Simulation summary

## free-standing HfO$_2$ slab (parent phase: tetragonal P42/nmc, orientation: (101), cation layers: 5), indexed on a 3.6 × 3.6 × 5.2 Å cell, with 4 × (O added as a peroxide) on each face per 45 Å² cell
r2SCAN+rVV10 results
remark: not checked against measurements; the film left that phase as it relaxed, and what it became depends on the search
mean bond length of peroxide O bound to 3 cations (at the face with the higher vacuum level): 2.17 Å
mean Bader charge of peroxide O bound to 3 cations (at the face with the higher vacuum level): -0.79 e

## gas-phase dissociative electron attachment e⁻ + Zr(NEtMe) → Zr⁻ + NEtMe
CCSD(T)//ωB97X-D3(BJ) results
remark: not checked against measurements; a ground state's spin is unsure; an atom's spin-orbit lowering may be too small
thermochemical threshold energy at 0 K: 3.30 eV

## product complex of the gas-phase reaction Hf(CH3O)(MeCp)2(CH3) + Si(NH2)4 → Hf(NHSi(NH2)3)(CH3O)(MeCp)(CH3) + MeCpH, singlet; second reactant: a molecular model of an amino group; surface modeled: silicon nitride; MeCpH: 1-methylcyclopentadiene
ωB97X-D3(BJ) results
H-C distance (bond that the reaction forms): 1.11 Å
H-C Mayer bond order (bond that the reaction forms): 0.88

## reactant complex of the gas-phase reaction Al(CH3)3 + cyclo[NHSiH2NHSiH2] → Al(cyclo[NSiH2NHSiH2])(CH3)2 + CH4, singlet; second reactant: a molecular model of a silazane ring of two Si; surface modeled: silicon nitride
ωB97X-D3(BJ) results
Al-C distance (bond that the reaction breaks): 1.98 Å
Al-C Mayer bond order (bond that the reaction breaks): 1.05
H-N distance (bond that the reaction breaks): 1.01 Å
H-N Mayer bond order (bond that the reaction breaks): 0.90
Al-N distance (bond that the reaction forms): 2.06 Å
Al-N Mayer bond order (bond that the reaction forms): 0.45

## Ta(HF)N adsorbed on N-terminated ε-TaN(10-11)
optB88-vdW//rev-vdW-DF2 results
remark: the same calculation in rev-vdW-DF2 missed its lab check; some starts fell apart, so it may be short-lived
formation energy (against Ta(s), HF(g), NH3(g) and H2(g)): -0.32 eV

## F on O's site in amorphous InGaZnO4, at an O site originally bonded to Ga at 1.86 Å, Ga at 1.90 Å, Zn at 2.06 Å, In at 2.29 Å
DD-PBE0 results
remark: a learned potential made the glass; not checked against measurements; one site in one model
reaction energy of filling the O vacancy (negative if favourable) (from ½F2, charge 0 when empty and +1 when filled, Fermi level at the conduction band minimum): -4.18 eV
reaction energy of filling the O vacancy (negative if favourable) (from ½F2, charge +2 when empty and +1 when filled, Fermi level at the conduction band minimum): -4.56 eV

## wurtzite zinc(II) oxide (P6$_3$mc), C$_{\mathrm{O}}$, neutral, 2 unpaired electrons, 1e20 defects/cm³, averaged over directions
HSE06 (partly with r2SCAN force constants) + T-matrix and Boltzmann transport results
remark: the same calculation in r2SCAN missed its lab check; leaves out scattering by the defect's spin or reorientation; the change in the bonds probably reaches beyond the atoms calculated; from a small supercell, whose images affect the defect strongly
lattice thermal conductivity at 300 K (free paths limited by boundaries to 20 nm): 9.65 W/(m K)
lattice thermal conductivity at 300 K (free paths limited by boundaries to 100 nm): 17.0 W/(m K)
lattice thermal conductivity at 300 K (free paths limited by boundaries to 1000 nm): 24.8 W/(m K)

## the reaction Al(CH3)I2* → Al(CH3)I* + I* on Mo(321)
RPBE//rev-vdW-DF2 results
remark: no saddle, as the path falls straight to the products; a reactant or product has no intact minimum
energy of the proposed path's top relative to the gas-phase reactant: -1.81 eV

## orthorhombic Sn$_5$Sr$_3$ (Cmcm), r2SCAN structure, axes b < a < c
LAK + Boltzmann transport with a constant relaxation time results
remark: the same calculation in r2SCAN missed its lab check on Hall coefficients for a constant mean free path
ordinary weak-field Hall coefficient at 295 K (negative if electron-like) (field along a): 2.45 ×10⁻¹⁰ m³/C
ordinary weak-field Hall coefficient at 295 K (negative if electron-like) (field along b): 2.34 ×10⁻¹⁰ m³/C
ordinary weak-field Hall coefficient at 295 K (negative if electron-like) (field along c): -2.14 ×10⁻¹⁰ m³/C
ordinary weak-field Hall coefficient at 295 K (negative if electron-like) (averaged over directions): 0.884 ×10⁻¹⁰ m³/C

## beta-ZrF$_4$ ($\bar{1}$11), reaction Zr* + 4 F* + HI(g) → Zr vacancy + ZrF3I(g) + HF(g) at a top Zr atom (originally bonded to 6 F), 1.80 nm² cell
rev-vdW-DF2//r2SCAN+rVV10 results
remark: r2SCAN+rVV10 missed its lab check on which materials etch
overall reaction energy per atom removed: 2.39 eV

## clean AlN(10-10), neutral In atom on Al's site, 1.23 nm² cell
r2SCAN+rVV10 results
Bader charge of the In atom (in the top atomic layer): 1.47 e
Bader charge of the In atom (in the second atomic layer): 1.56 e
Bader charge of the In atom (in the third atomic layer): 1.53 e
Bader charge of the In atom (in the fourth atomic layer): 1.56 e
Bader charge of the In atom (in the sixth atomic layer): 1.56 e

## second transition state (TS2) in the mechanism by which HF cleaves the Si–N bond of Si(CH$_3$)$_2$(NH$_2$)-NHSiH$_3$ (a cluster representing SiCN) in water, 3 further explicit waters, etchant at 1 mol/L, associative path; at this point: H transfer
ωB97M-V/SMD//B3LYP-D4 results
Si-N Wiberg bond order (bond to the leaving group): 0.52
intrinsic atomic orbital charge on the central Si: 1.65 e
intrinsic atomic orbital charge on the leaving N: -1.02 e

## isolated La⁰–Tl⁰ atom pair, lowest electronic state found, classical scattering by the repulsive part of the potential, by centre-of-mass energy
scalar-relativistic ωB97M-V results
remark: not checked against measurements
momentum-transfer cross section (at 100 eV): 6.24 Å²
momentum-transfer cross section (at 300 eV): 4.01 Å²
momentum-transfer cross section (at 1000 eV): 2.34 Å²
momentum-transfer cross section (at 3000 eV): 1.31 Å²

## amorphous InGaZnO_x (In/Ga/Zn molar ratio 2/1/3), O atom (bonded to 2 In, 1 Ga and 1 Zn; 3.52 Å from the defect) at interstitial H (charge +1; as a hydroxyl; nearest metals Zn at 2.5 Å, Zn at 2.5 Å, In at 2.7 Å, Zn at 2.7 Å and In at 3.0 Å)
HSE06 on r2SCAN geometries results
remark: such values missed their lab check; a learned potential made the glass
quadrupole coupling C_Q of ¹⁷O: 2.83 MHz

## near-interface O vacancy in Al$_2$O$_3$/GaN(0001), 2.7 Å into the amorphous Al2O3 from interface 1, the Ga face, (0001), of GaN against Al2O3, total charge +1, reaction: H in the O vacancy → the vacancy + H on a nearby anion
HISS + transition-state theory with a kT/h prefactor results
remark: one path at one site in one model; not checked against measurements
log10 of the zero-point-corrected forward rate per second (at 125 °C): -15.5
log10 of the zero-point-corrected forward rate per second (at 400 °C): -3.7
log10 of the zero-point-corrected reverse rate per second (at 125 °C): 5.0
log10 of the zero-point-corrected reverse rate per second (at 400 °C): 8.5

## reaction Mo(N(CH3)2)2(NH)* → Mo(N(CH3)2)2* + NH* on Mo/N-terminated β-Mo2N(001)
RPBE//rev-vdW-DF2 results
activation barrier from the adsorbed reactant: 1.05 eV

## Ca adatom on free-standing single-layer 1H-MoS$_2$ with a 21.8° tilt boundary of 5- and 7-fold rings containing S-S bonds, where it lands
r2SCAN+rVV10 results
remark: this method missed its lab check
distance from the sheet's mid-plane: 2.94 Å

## single PtSe$_2$ sheet on a polar monolayer Ga$_2$Se$_3$ substrate of the α-In$_2$Se$_3$ structure type, 1×1 on 1×1 cells, the polar layer strained to fit, the polar layer's dipole away from PtSe2, which lies on its sixfold side
rev-vdW-DF2 results
remark: not checked against measurements
valence band edge of PtSe2 relative to the vacuum below the polar layer: -4.470 eV
conduction band offset (PtSe2's edge minus the polar layer's): 0.555 eV
conduction band edge of PtSe2 relative to the vacuum below the polar layer: -3.320 eV

## aqueous conversion of [Ni(C5H7O2)(OH)(H2O)3] (octahedral, triplet, ligand bound by 2 carbonyl O) to [Ni(C5H7O2)(OH)(H2O)2] (square pyramidal, triplet, ligand bound by 2 carbonyl O), balanced by liquid water; ligand, in any protonation state: acetylacetonate
PBE0-D3(BJ)/SMD//B3LYP-D4 with no outer waters results
remark: not checked against measurements
standard Gibbs energy change at 25 °C: 2.0 kJ/mol

## aqueous [Zr(CH4N2O)(OH)4(H2O)], distorted octahedral, singlet, ligand bound by 1 carbonyl O; ligand, in any protonation state: urea
ωB97M-V/SMD//B3LYP-D4 with no outer waters results
HOMO energy: -10.235 eV
LUMO energy (may be a diffuse state): 0.636 eV
continuum solvation energy: -182.4 kJ/mol
dipole moment: 14.67 D

## clean Si(001)-(2×1) surface, reaction SiH4(g) → SiH3* + H* (dissociative adsorption; SiH3 goes to the C atom and H to the Si atom) at the two atoms of one dimer (bare Si and bare C), 2.36 nm² cell
RPBE//r2SCAN+rVV10 results
remark: r2SCAN+rVV10 missed its lab check on barriers
activation barrier (from the adsorbed state): 0.16 eV
transition-state energy (relative to the separated reactants): 0.29 eV
reverse barrier: 1.81 eV
overall barrier (largest rise from any state to a later one): 0.29 eV

## cubic scandium trialuminide (Pm$\bar{3}$m), Au$_{\mathrm{Al}}$
PBEsol on r2SCAN geometries results
remark: not checked against measurements
solution energy (against bulk Au and bulk Al): -0.78 eV

## Ta3N5 (Cmcm), Ni on Ta's site, on the 8f site with 6 N neighbours at a mean 2.09 Å, with the pure elements as reservoirs
r2SCAN with HSE06 band edges results
remark: not checked against measurements
formation energy with Fermi level in mid gap: 6.89 eV
most stable charge with Fermi level in mid gap: -2 e

## the gas-phase dissociation WF3(NH2)⁻ → WF3 + NH2⁻
ωB97M-V//ωB97X-D3(BJ) results
remark: not checked against measurements; a ground state's spin is unsure
dissociation energy at 0 K: 4.58 eV

## Si$_3$N$_4$/Si(001), Si atom (bonded to 1 H at 1.49 Å and 3 Si at 2.32 to 2.33 Å; bonded to the added H; 5.4 Å into the Si from the interface) at a Si vacancy with added 2 H (charge +1; spin moment 1 μB; 3.8 Å into the Si from the interface) in a stack
PBEsol ΔSCF on HSE06 geometries results
remark: atoms' shifts narrowly missed their lab check; one small model of the interface; the frozen core made Si's shifts 12% too large in test molecules
initial-state part of the Si 2p shift (relative to the same atom without the defect): -0.13 eV
final-state (screening) part of the Si 2p shift (relative to the same atom without the defect): 0.15 eV

## amorphous In-Ga-Zn oxide (In:Ga:Zn = 5:1:6), In atom (bonded to 5 O and 1 H; to 6 O without the defect; 2.24 Å from the defect) at an O vacancy holding one H (charge -1; as H on metal; the missing O was bonded to 4 In; nearest metals In at 1.7 Å, In at 2.2 Å, In at 2.3 Å, In at 2.6 Å and In at 3.7 Å)
LAK on r2SCAN geometries results
remark: such values missed their lab check, which had only other elements; a learned potential made the glass; it may ionize in a larger cell; metals trap two of the electrons, and in HSE06 such forms are almost never as stable as charge +1
quadrupole coupling C_Q of ¹¹⁵In: -172 MHz

## α-cristobalite SiO2(101) with 4.9 NH2 per nm², Hf atom (in Cl3Hf; bonded to 3 Cl, and to 3 N of the surface) of the adsorbed product of the step N-H* + HfCl4 → N-HfCl3* + HCl, coverage 0.61 per nm²
r2SCAN+rVV10 results
remark: one of several forms of this termination; the surface is metastable, as it has a lower form; the product may have lower forms
shortest bond length Hf-Cl: 2.41 Å
longest bond length Hf-Cl: 2.43 Å
shortest bond length Hf-N (to the surface): 2.06 Å
longest bond length Hf-N (to the surface): 2.52 Å
height above the adsorbate-free surface's top heavy atom: 0.9 Å

## a-InZnO (In:Zn = 1:3), O atom (bonded to 3 In; to 4 In without the defect; 2.87 Å from the defect) at an O vacancy (charge 0; the missing O was bonded to 2 In and 2 Zn; nearest metals Zn at 1.6 Å, In at 2.0 Å, Zn at 2.2 Å, In at 2.6 Å and Zn at 2.7 Å)
r2SCAN results
remark: such values missed their lab check; a learned potential made the glass; it may ionize in a larger cell
quadrupole coupling C_Q of ¹⁷O: 4.40 MHz
field-gradient asymmetry η: 0.85

## Si(OSiH$_3$)$_2$(OH)–CH$_3$ + HF (aqueous Si–C cleavage, low-k organosilicate cluster model), 3 further explicit waters, etchant at 1 mol/L, associative path
r2SCAN-D4/SMD//B3LYP-D4 results
remark: this method missed its lab check; the change with temperature is unreliable
log10 of the Eyring rate per bond in s⁻¹ (80 °C, 1 mol/L of etchant): -11.5

## wurtzite BeO (P63mc), Hf on Be's site, charge +2, no free-carrier scattering, 1e20 defects/cm³
HSE06 (partly with r2SCAN force constants) + T-matrix and Boltzmann transport results
remark: the same calculation in r2SCAN missed its lab check on dopants that give free carriers; the defect's scattering is probably a little low; rough, as a distortion around the defect is nearly unstable
mean phonon-defect scattering rate (3 THz): 870 ns⁻¹
mean phonon-defect scattering rate (4 THz): 180 ns⁻¹
mean phonon-defect scattering rate (6 THz): 100 ns⁻¹
mean phonon-defect scattering rate (8 THz): 99 ns⁻¹
mean phonon-defect scattering rate (12 THz): 120 ns⁻¹
mean phonon-defect scattering rate (16 THz): 140 ns⁻¹

## the gas-phase dissociative electron attachment e⁻ + Si(SiCl3)Cl → Si(SiCl3)⁻ + Cl
CCSD(T)//ωB97X-D3(BJ) results
remark: not checked against measurements
thermochemical threshold energy at 0 K: 1.70 eV

## indium(III) phosphide (F$\bar{4}$3m), ordered alloy with S on 1 of 8 P sites, neutral In8P7S cell of symmetry F-43m, in shear on (111) along [11-2], other stresses relaxed
r2SCAN results
strain normal to the plane (at 1.4% shear strain): 0.0 %
strain normal to the plane (at 3.5% shear strain): 0.1 %
strain normal to the plane (at 7% shear strain): 0.3 %
strain normal to the plane (at 10.5% shear strain): 0.5 %
strain normal to the plane (at 14% shear strain): 0.5 %
strain normal to the plane (at 17.5% shear strain): 0.5 %